1. YAl(BO₃)₂ (No. 148): DFT-HSE06 calculated minimum direct band gap 7.48 eV
2. Ba2NiGe2 (P21/m): the RPA on formation and cohesion (on r2SCAN's orbitals) formation energy from exact exchange plus RPA correlation (EXX+RPA) -0.49 eV per atom, RPA cohesive energy 3.61 eV per atom
3. Ni₁₃Al₂Te₅ (No. 87): DFT-r2SCAN (remark: the magnetic order is undecided) net spin moment 0.00 Bohr magnetons per atom
4. Be₈Ge₈P₁₅N(111) (No. 1): DFT-r2SCAN surface energy per unit area 1.15 J m⁻²
5. Lu₅CdSc₅SiO₁₈(010) (No. 7): DFT-r2SCAN surface energy per unit area 1.64 J m⁻²
6. La₂Al₂B₉ (No. 139): DFT-PBEsol volume per atom 12.0 Å³ per atom
7. NbXeF₇ (No. 14): r2SCAN+rVV10 EST (electron) 2.17 eV, depth of the electron polaron state below the conduction band minimum 3.78 eV
8. Pd₂Cu₈AgAu₁₃(001) (No. 65): DFT-r2SCAN surface energy per unit area 0.95 J m⁻²
9. Na₃Li₈Ti₁₉WB₄₈ (No. 191): DFT-r2SCAN crystallographic density Dx 3.58 g/cc, cohesive energy (E_coh) 6.05 eV per atom, electronic density of states at the Fermi level N(EF) 0.123 per eV per atom
10. Al₃NbN₄(101̄1) (No. 194): DFT-r2SCAN (remark: may be polar) surface energy per unit area 2.51 J m⁻²
11. Cu₁₅Sc₇Ir₈O₃₀(201̄) (No. 12): DFT-r2SCAN (remark: may be polar) surface energy per unit area 1.33 J m⁻²
12. Hf₂ZrAlN(011) (No. 63): DFT-r2SCAN E_vac − EF 3.73 eV
13. ordered Ba₁.₅Sr₁.₅Cu₃Mn₂O₄S₃ (No. 1): r2SCAN+U calculated band gap 0.00 eV
14. Bi₂SF₄(101̄7) (No. 166): band alignment in G0W0 (on r2SCAN's bands) (remark: about 0.9 eV more on a face of like energy; the crystal distorts in a learned potential) G0W0 ionization potential 6.81 eV, depth of the G0W0 conduction band minimum below the vacuum level at the most stable surface 3.18 eV
15. SiSBr₂ (No. 15): HSEsol volume per atom 32.9 Å³ per atom
16. Ag3TeBr (P213): r2SCAN+rVV10 calculated band gap 1.26 eV
17. AgInGeS₄(110) (No. 33): DFT-r2SCAN surface energy per unit area 0.30 J m⁻²
18. NaAuIn3Pb (Cmcm): DFT-r2SCAN crystallographic density Dx 8.33 g/cc, signed distance to the hull of all other phases (positive above) 27 meV per atom, cohesive energy (E_coh) 2.67 eV per atom, electronic density of states at the Fermi level N(EF) 0.28 per eV per atom
19. Sr2Fe3CuAs4 (P42/mcm): DFT-r2SCAN bulk elastic modulus 63 GPa
20. Hf₃TiGe₇TcF₃₂(010) (No. 8): r2SCAN+rVV10 (remark: perhaps lowered by a distortion) surface energy per unit area 0.42 J m⁻²
21. MoGaGe (No. 62): DFT-r2SCAN volume per atom 16.0 Å³ per atom
22. Be₂Si₂C₃ (No. 137): DFT-HSE06 calculated band gap 1.59 eV
23. half-Heusler FeNiSb: DFT-r2SCAN bulk elastic modulus 127 GPa
24. TaNb₁₁Si₁₁B(121) (No. 44): DFT-r2SCAN surface energy per unit area 1.84 J m⁻²